Q: What does HSE06 give for the Te_Si–Te_Si pair in Si (charge +1, spin 1/2, about C3v symmetry, nucleus: Si with 4 Si at 2.35 to 2.36 Å, 5.73 Å from the atom with the most spin, mean of 6 alike) (remark: probably depends on the cell's size; the isotropic part lacks core polarization)?
A: The Fermi-contact hyperfine coupling a for silicon-29 is -18.0 MHz and the anisotropic ²⁹Si hyperfine constant b (A∥ = a + 2b) is -0.33 MHz.

Task: estimate the PBEsol on HSE06 geometries result for the V_Si–S_C pair in 4H-SiC (P6_3mc, hexagonal) (4H polytype, charge 0, spin 1, on the hexagonal site of C and the hexagonal site of Si, about Cs symmetry, nucleus: Si with 4 C at 1.83 to 1.91 Å, 1.83 Å from the atom with the most spin, mean of 2 alike, the higher in isotropic coupling's size of 2 such) (remark: the isotropic part lacks core polarization).
Answer: Fermi-contact hyperfine coupling a for silicon-29 9.51 MHz and anisotropic ²⁹Si hyperfine constant b (A∥ = a + 2b) -0.44 MHz

Task: estimate the HSE06 result for the Mg_Si–B_Si pair in β-Si3N4 (P6_3/m, hexagonal) (charge 0, spin 1/2, about C1 symmetry, nucleus: Si with 4 N at 1.63 to 2.03 Å, 2.74 Å from the atom with the most spin) (remark: the isotropic part lacks core polarization).
Answer: Fermi-contact hyperfine coupling a for silicon-29 -19.1 MHz and anisotropic ²⁹Si hyperfine constant b (A∥ = a + 2b) -4.63 MHz

Q: What does r²SCAN on HSE06 geometries give for Fe_Hf in zircon-type HfSiO4 (charge -2, spin 2, about D2d symmetry, nucleus: Si with 4 O at 1.60 to 1.64 Å, 2.99 Å from the atom with the most spin, mean of 2 alike) (remark: the isotropic part lacks core polarization)?
A: The Fermi-contact hyperfine coupling a for silicon-29 is 0.46 MHz and the anisotropic ²⁹Si hyperfine constant b (A∥ = a + 2b) is -0.56 MHz.